Simulation summary

DFT-HSE06 gives YNp3H8 [Pm-3m, cubic] (remark: doubtful: the cells may be in different spin or electronic states, so their differences needn't come from the stated change) a density of states N(E) averaged over approximately EF ± 0.4 eV of 0.168 states/eV per atom, a near-EF spin polarization of -32.54 %, a maximum local spin moment of 3.368 μ_B and a mixing energy relative to NpH2 and YH2 in the Fm-3m structure of -101.6 meV per atom.

DFT-PBEsol gives niobium replacing tantalum in hexagonal TaB2 (1 of 8 replaced) a density of states N(E) averaged over approximately EF ± 0.4 eV of 0.309 states/eV per atom.

rev-vdW-DF2 gives LaRu [P6_3/mmc, hexagonal] (remark: doubtful) a density of states N(E) averaged over approximately EF ± 0.4 eV of 0.596 states/eV per atom.

HISS predicts that scandium replacing niobium in NbW6Mo [P4/mmm, tetragonal] (1 of 4 replaced) has a density of states N(E) averaged over approximately EF ± 0.4 eV of 0.289 states/eV per atom.